r²SCAN+rVV10 predicts that one HF molecule in organosilicate glass (SiCOH) with one methyl group to three Si (modelled as Si30C10O55H30) (at one cell's lowest site, centred 2.65 Å from the nearest atom of the undisturbed glass, closest contact H to O 1.70 Å, at rest) (remark: the glass is a bond-switching model) has a net AIM charge on the molecule of -0.04 e, a length of the intramolecular bond (r_intra) of 0.952 Å, a Δr_max of the host atoms of 0.23 Å and a strain energy of the glass network of 0.05 eV.